Within r2SCAN, MnAg4 in I4/m is found to have a mean linear thermal expansion coefficient at 300 K within the full quasi-harmonic approximation (r2SCAN) of 22.0 ×10⁻⁶ K⁻¹, a degree of cancellation of the positive thermal expansivity contribution by negative-γ phonon modes at T = 300 K (r2SCAN meta-GGA) of 0.00 % and an absolute deviation of the average CLTE at 300 K from 21 × 10⁻⁶/K, calculated with r²SCAN of 2.0 ×10⁻⁶ K⁻¹. MgZn2-type Mg$_2$Dy was studied in r2SCAN, where its mean linear thermal expansion coefficient at 300 K within the full quasi-harmonic approximation (r2SCAN) equals 15.7 ×10⁻⁶ K⁻¹, its degree of cancellation of the positive thermal expansivity contribution by negative-γ phonon modes at T = 300 K (r2SCAN meta-GGA) equals 0.00 % and its E·⟨α$_L$⟩² (⟨α$_L$⟩ from r2SCAN at T = 300 K) equals 14.5 J/(m³ K²). Within r2SCAN, Fe$_2$SrO$_4$ in P2$_1$ is found to have a mean linear thermal expansion coefficient at 300 K within the full quasi-harmonic approximation (r2SCAN) of 11.0 ×10⁻⁶ K⁻¹ and a degree of cancellation of the positive thermal expansivity contribution by negative-γ phonon modes at T = 300 K (r2SCAN meta-GGA) of 0.00 %. Within r2SCAN, CaB$_2$C$_{14}$ in Fmm2 is found to have a mean linear thermal expansion coefficient at 300 K within the full quasi-harmonic approximation (r2SCAN) of 3.1 ×10⁻⁶ K⁻¹ and a degree of cancellation of the positive thermal expansivity contribution by negative-γ phonon modes at T = 300 K (r2SCAN meta-GGA) of 30 %. Within r2SCAN, SnCu$_4$Mn in F$\bar{4}$3m is found to have a mean linear thermal expansion coefficient at 300 K within the full quasi-harmonic approximation (r2SCAN) of 18.6 ×10⁻⁶ K⁻¹ and a degree of cancellation of the positive thermal expansivity contribution by negative-γ phonon modes at T = 300 K (r2SCAN meta-GGA) of 0.00 %. VMoMn2Si2 in P-62m was studied in r2SCAN, where its mean linear thermal expansion coefficient at 300 K within the full quasi-harmonic approximation (r2SCAN) equals 9.0 ×10⁻⁶ K⁻¹ and its degree of cancellation of the positive thermal expansivity contribution by negative-γ phonon modes at T = 300 K (r2SCAN meta-GGA) equals 0.00 %. Within r2SCAN, InSc$_2$S$_4$ in C2/m is found to have a mean linear thermal expansion coefficient at 300 K within the full quasi-harmonic approximation (r2SCAN) of 7.0 ×10⁻⁶ K⁻¹ and a degree of cancellation of the positive thermal expansivity contribution by negative-γ phonon modes at T = 300 K (r2SCAN meta-GGA) of 28 %. Within r2SCAN, 2H delafossite copper aluminum oxide is found to have a mean linear thermal expansion coefficient at 300 K within the full quasi-harmonic approximation (r2SCAN) of 6.6 ×10⁻⁶ K⁻¹, a degree of cancellation of the positive thermal expansivity contribution by negative-γ phonon modes at T = 300 K (r2SCAN meta-GGA) of 0.00 % and a r2SCAN-calculated κ$_{ph}$/CLTE at T = 300 K of 9.84 MW/m. Measurements on CuAlO2 (delafossite, R-3m) find a linear thermal expansion coefficient of 4.1 10⁻⁶/K (along c, 298 to 1273 K). Within r2SCAN, Os$_4$Ni$_2$Sc$_3$ in I4$_1$/amd is found to have a mean linear thermal expansion coefficient at 300 K within the full quasi-harmonic approximation (r2SCAN) of 7.5 ×10⁻⁶ K⁻¹, a degree of cancellation of the positive thermal expansivity contribution by negative-γ phonon modes at T = 300 K (r2SCAN meta-GGA) of 0.00 % and a thermal expansion mismatch (r2SCAN mean α$_L$ over 300–1000 K vs. 8 × 10⁻⁶/K) of 0.4 ×10⁻⁶ K⁻¹. Within r2SCAN+rVV10, FeSeS in Pmn2$_1$ is found to have a mean linear thermal expansion coefficient at 300 K within the full quasi-harmonic approximation (r2SCAN) of 8.6 ×10⁻⁶ K⁻¹ and a degree of cancellation of the positive thermal expansivity contribution by negative-γ phonon modes at T = 300 K (r2SCAN meta-GGA) of 0.00 %. Zn$_9$Co$_4$ in I$\bar{4}$3m was studied in r2SCAN, where its mean linear thermal expansion coefficient at 300 K within the full quasi-harmonic approximation (r2SCAN) equals 17.3 ×10⁻⁶ K⁻¹, its degree of cancellation of the positive thermal expansivity contribution by negative-γ phonon modes at T = 300 K (r2SCAN meta-GGA) equals 0.00 % and its absolute deviation of the average CLTE at 300 K from 21 × 10⁻⁶/K, calculated with r²SCAN equals 5.2 ×10⁻⁶ K⁻¹. Al$_2$GeTe in I$\bar{4}$2d was studied in r2SCAN+rVV10, where its mean linear thermal expansion coefficient at 300 K within the full quasi-harmonic approximation (r2SCAN) equals 6.1 ×10⁻⁶ K⁻¹, its degree of cancellation of the positive thermal expansivity contribution by negative-γ phonon modes at T = 300 K (r2SCAN meta-GGA) equals 17 %, its lowest principal thermal expansivity at 300 K from r²SCAN equals 4.9 ×10⁻⁶ K⁻¹ and its r2SCAN linear thermal expansion coefficient (LTEC) along the direction of maximum expansion at 300 K equals 6.5 ×10⁻⁶ K⁻¹.